{"formula": "substrate-free HfO2 film 6 cation layers thick, cut parallel to the (-111) plane of the monoclinic P21/c crystal", "case": "clean surfaces, 1 Be substituting for Hf and 1 O vacancy per 44 Å² cell, dopants in the central layers", "xc": "LDA on r2SCAN+rVV10 geometries", "remark": "not checked against measurements", "solution energy (taking up wurtzite BeO and giving off monoclinic HfO2) [eV per Be]": 3.309, "vacuum-level step change abs(ΔE_vac(doped) − ΔE_vac(undoped)) [eV]": 0.35}